Computed values

At the r²SCAN+rVV10 level, Mn6GaGe (space group P4/mmm) shows a density of states within about 0.2 eV of the Fermi level of 0.620 states/eV per atom, a spin polarisation near the Fermi level of -19.33 % and a largest spin moment on one atom of 3.793 μB.